{"formula": "the reaction TiI4* + SiI3* → TiI3* + SiI4* on Si-terminated C54-TiSi2(111)", "xc": "r²SCAN+rVV10//rev-vdW-DF2", "remark": "this method puts whole depositions too far uphill", "reaction energy E_rxn, non-interacting separate adsorbates [eV]": 0.48}
{"formula": "SiHOH* → SiOH* + H* on Mo(110)", "xc": "rev-vdW-DF2", "remark": "not checked against measurements", "reaction energy E_rxn, non-interacting separate adsorbates [eV]": -0.39}
{"formula": "Langmuir–Hinshelwood reaction of Ta(NH2)Br3* with H* yielding Ta(NH2)Br2* and HBr* on N-terminated epsilon-TaN(10-11)", "xc": "rev-vdW-DF2", "remark": "this method puts whole depositions too far uphill", "reaction energy E_rxn, non-interacting separate adsorbates [eV]": 2.11}
{"formula": "H elimination from adsorbed cyclo[CH(SiH2)CHCHCHCH] to adsorbed cyclo[CH(SiH)CHCHCHCH] plus adsorbed H on the Si-terminated NiSi2(111) surface", "xc": "rev-vdW-DF2", "remark": "not checked against measurements", "reaction energy E_rxn, non-interacting separate adsorbates [eV]": 0.07}
{"formula": "reaction AlH2(N(CH3)2)* → AlH(N(CH3)2)* + H* on Al-terminated θ-CuAl2(001)", "xc": "RPBE//rev-vdW-DF2", "remark": "this method puts whole depositions too far uphill", "reaction energy E_rxn, non-interacting separate adsorbates [eV]": 0.16}
{"formula": "otherwise bare Si(001)-(2×1)", "case": "reaction SiHCl* → Si* + HCl(g) (elimination from an adsorbed fragment; the group's Cl leaves with one of its own H atoms) bridging the two atoms of one dimer (Si and Si), surface cell area 2.36 nm²", "xc": "rev-vdW-DF2//r²SCAN+rVV10", "remark": "not checked against measurements", "overall reaction energy, products separated [eV]": 2.29}
{"formula": "a-Si3N4 slab terminated by NH2 (4.3 nm⁻²) and NH (4.3 nm⁻²)", "case": "reaction N-H* + Ru(EtCp)2 → N-Ru(EtCp)* + EtCpH (Ru(EtCp)2 = bis(ethylcyclopentadienyl)ruthenium) at a full inhibitor layer of HCOOH (bound by HCOOH + NH2* → CHO2* + NH3; 4.3 per nm²), less one molecule per cell,, 1.16 nm² surface unit cell", "xc": "r²SCAN+rVV10", "remark": "not checked against measurements; its edge-sharing tetrahedra may be unusually reactive; one patch of a glass that a learned potential made; the separated products may be too high; the slab has a lower form", "overall reaction energy, separated reactants to separated products [eV]": 2.36}
{"formula": "the reaction Al(acac)(CH3)2* → Al(acac)(CH3)* + CH3* on Rh(211)", "case": "acac: acetylacetonate", "xc": "r²SCAN+rVV10//rev-vdW-DF2", "remark": "this method puts whole depositions too far uphill; the slab's lower magnetic state isn't used", "reaction energy E_rxn, non-interacting separate adsorbates [eV]": -1.36}
{"formula": "the reaction BHN(C(CH3)(NCH3))(CH3)* → BN(C(CH3)(NCH3))(CH3)* + H* on Ir(111)", "xc": "optB88-vdW//rev-vdW-DF2", "remark": "not checked against measurements", "reaction energy E_rxn, non-interacting separate adsorbates [eV]": -0.72}
{"formula": "Al/Ni-terminated NiAl(110): Al(Me-amd)(C2H5)* -> Al(C2H5)* + Me-amd*", "case": "Me-amd: N,N'-dimethylacetamidinate", "xc": "rev-vdW-DF2", "remark": "this method puts whole depositions too far uphill", "reaction energy E_rxn, non-interacting separate adsorbates [eV]": 0.43}
{"formula": "the reaction AlFI* → AlF* + I* on Al-terminated Al3Ta(110)", "xc": "optB88-vdW//rev-vdW-DF2", "remark": "this method puts whole depositions too far uphill", "reaction energy E_rxn, non-interacting separate adsorbates [eV]": 0.47}
{"formula": "Si(001)-(2×1):H surface, apart from the reacting sites", "case": "reaction B2H6(g) → BH3* + BH3(g) (dissociative adsorption; one BH3 stays on the Si atom) at the two atoms of one dimer (bare Si and bare Sb), surface cell area 2.36 nm²", "xc": "r²SCAN+rVV10", "remark": "not checked against measurements; other bonds change too; the surface rearranged as it relaxed", "reaction energy ΔE, separated reactants → separated products [eV]": 1.19}
{"formula": "Ti(CH3CH(CH2)CH3)I3(ad) → Ti(CH3C(CH2)CH3)I3(ad) + H(ad) (Al3Ti(110) slab, Al termination)", "xc": "RPBE//rev-vdW-DF2", "remark": "this method puts whole depositions too far uphill", "reaction energy E_rxn, non-interacting separate adsorbates [eV]": 0.72}
{"formula": "CH3C(CH2)(CH3)NH2* → CH3C(CH)(CH3)NH2* + H* on Ru(0001)", "xc": "RPBE//rev-vdW-DF2", "remark": "not checked against measurements", "reaction energy E_rxn, non-interacting separate adsorbates [eV]": -0.23}
{"formula": "reaction SiI* → I* + Si* on Si-terminated ZrSi2(021) (axes c < a < b)", "xc": "r²SCAN+rVV10//rev-vdW-DF2", "remark": "not checked against measurements", "reaction energy E_rxn, non-interacting separate adsorbates [eV]": -0.59}
{"formula": "borophosphosilicate glass with three B and two P to 14 Si (modelled as Si28B6P4O75)", "case": "reaction P-O + HF → P-F + H-O of one molecule with one P-O bond, at one 1.56 Å bond picked as typical, with the attacked P bonded to 4 O, and the leaving O to 1 P and 1 Si at an angle of 134° to the bond", "xc": "rev-vdW-DF2 on r²SCAN+rVV10 geometries", "remark": "the same calculation in r2SCAN+rVV10 missed its lab check on reaction energies; the glass is a bond-switching model", "reaction energy relative to the gas-phase molecule and the pristine glass (negative = exothermic) [eV]": 0.59}
{"formula": "H-covered Ge(001)-2×1, with its top layer of Si", "case": "reaction H* + H* → H2(g) (recombinative desorption) with one atom from each of two neighbouring top atoms that aren't dimerised (SiH-H and SiH-H), surface cell area 2.56 nm²", "xc": "RPBE//r²SCAN+rVV10", "remark": "not checked against measurements", "overall reaction energy, products separated [eV]": -0.03, "reaction energy to the adsorbed products, before desorption [eV]": -0.03, "desorption energy of the volatile product [eV]": 0.01}
{"formula": "pristine Cu(111)", "case": "reaction HfCp(OMe)3 → C8H13HfO3* + H* (by C-H scission; HfCp(OMe)3 = (cyclopentadienyl)trimethoxohafnium), 0.88 nm² surface unit cell", "xc": "RPBE//r²SCAN+rVV10", "remark": "not checked against measurements", "ΔE, separated reactants → adsorbed products, annealed surface [eV]": 1.71}
{"formula": "clean GaN (11-20) facet", "case": "reaction Si (adatom) + Ga (top layer) → Si (top layer) + Ga (adatom) (an adatom's exchange into the top layer), surface cell area 1.14 nm²", "xc": "rev-vdW-DF2//r²SCAN+rVV10", "remark": "not checked against measurements", "E_rxn [eV]": -2.11}
{"formula": "pristine W(110)", "case": "reaction Ru(dmpd)2 → Ru(dmpd)* + dmpd* (Ru(dmpd)2 = bis(2,4-dimethylpentadienyl)ruthenium), 1.13 nm² surface unit cell", "xc": "RPBE//r²SCAN+rVV10", "remark": "not checked against measurements", "E(adsorbed products) − E(separated reactants) [eV]": -2.04}
{"formula": "decomposition of surface-bound SiClCH3 to surface-bound CH3 and SiCl on silicon-terminated tetragonal MoSi2(112)", "xc": "RPBE//rev-vdW-DF2", "remark": "not checked against measurements; the surface itself rearranges", "reaction energy E_rxn, non-interacting separate adsorbates [eV]": -0.21}
{"formula": "Ta3N5 glass", "case": "reaction Ta-N + HF → Ta-F + H-N of one molecule with one Ta-N bond, avg. over 3 typical bond sites", "xc": "PBE0-D3(BJ) on r²SCAN+rVV10 geometries", "remark": "the same calculation in r2SCAN+rVV10 missed its lab check on reaction energies; a learned potential made the glass; the search is unsure in glasses with a metal; many such bonds gave no path; at some sites the attacked bond doesn't fully break; at some sites the search may have missed a lower form", "reaction energy relative to the gas-phase molecule and the pristine glass (negative = exothermic) [eV]": -0.02}
{"formula": "SiI* dissociation to I* and Si* on δ-Ni2Si(100) with Ni termination (indexed with b < a < c)", "xc": "r²SCAN+rVV10//rev-vdW-DF2", "remark": "not checked against measurements; a bond is so stretched that an adsorbate may be little more than its pieces; the surface itself rearranges", "reaction energy E_rxn, non-interacting separate adsorbates [eV]": -0.48}
{"formula": "the reaction CH3CCHC* → CH2CCHC* + H* on Ni(111)", "xc": "rev-vdW-DF2", "remark": "not checked against measurements", "reaction energy E_rxn, non-interacting separate adsorbates [eV]": -0.09}